Simulation summary

| Compound | Space group | System | Functional | Remark | Result | observed |
|---|---|---|---|---|---|---|
| Ni2Cu2Al3 | I4mm | +2.4% biaxial (001) strain at constant perpendicular cell length | r2SCAN | - | mean NN distance 2.515 Å; shortest Al–neighbor distance in the first coordination shell 2.451 Å; longest center-to-vertex distance in the Al coordination polyhedron 3.068 Å | - |
| Bi2SbTe3 | P-3m1 | - | rev-vdW-DF2 | - | average volume per atom 34.1 A^3/atom | - |
| lead zirconate | Amm2 | - | vdW-DF | - | ΔEf -2.72 eV/atom | - |
| Cr2InTaO6 | R3 | - | LDA | - | magnetic moment per atom 0.20 Bohr magnetons per atom | - |
| Lu2Ni2O7 | Fd-3m | - | mBJ | - | conduction-band effective mass 0.96 m_0 | - |
| Sr3PbSn2O9 | P-3m1 | - | optPBE-vdW | doubtful: it includes the strain energy of another functional's geometry | ΔEf -2.18 eV/atom | - |
| FeRh2Ge | Fm-3m | on the lattice of FeCo2Ge | PBEsol | - | magnetic moment per atom 0.83 Bohr magnetons per atom | unstrained FeRh2Ge (phase not stated): saturation moment per atom 0.547 μB (77 K, in 3 kOe) |
| Ru5Pt2Si2Ge2 | P3m1 | - | PBEsol | - | density of states within about 0.4 eV of the Fermi energy 0.793 states/eV per atom | - |
| CrMnPt6 | P4/mmm | +1% (110) biaxial strain | SevenNet-0 (machine-learned potential) | - | energy relative to the unstrained structure 2.215 meV atom⁻¹; mean in-plane normal stress in the tension-positive convention 2.365 GPa | - |
| NaAg2YCl6 | R3 | - | PBEsol | - | elastic constant C13 29.37 GPa; elastic constant C33 42.77 GPa; elastic constant C44 7.89 GPa; Poisson's ratio (Voigt–Reuss–Hill average) 0.403; longitudinal acoustic velocity (polycrystalline average) 3.437 km/s; speed of sound (shear waves, polycrystal) 1.389 km/s | - |
| LuHfNi2Ga4 | Amm2 | - | MACE-MPA-0 (machine-learned potential) | - | shear modulus (VRH average) 62.21 GPa; modulus of elasticity (Hill average) 158.5 GPa; Poisson's ratio (Voigt–Reuss–Hill average) 0.274; longitudinal acoustic velocity (polycrystalline average) 4.513 km/s; speed of sound (shear waves, polycrystal) 2.519 km/s; elastic-constant Debye temperature TD 332.2 K | - |
| TaRuPt4 | F-43m | - | HSE06 | - | K0 256 GPa | - |
| ordered In0.4Ga0.6As | Imm2 | - | HSE06 | - | average volume per atom 25.0 A^3/atom | - |
| C16H6S6 | C2/c | - | r²SCAN+D3(BJ) | - | mh* (harmonic average over directions) 1.291 m_0 | - |
| Os4IrCoSi2 | P-4m2 | - | r2SCAN | without LO-TO splitting | highest phonon wavenumber at q = 0 (without LO–TO splitting) 274 cm^-1 | - |
| Ti7Pb | I4/mmm | - | r2SCAN | - | density ρ 6.245 g/cm³; mean NN distance 2.865 Å; unit-cell parameter a 4.061 Å; unit-cell edge length c 17.48 Å; average nearest-neighbor distance at the 12-coordinate Pb site 3.007 Å | - |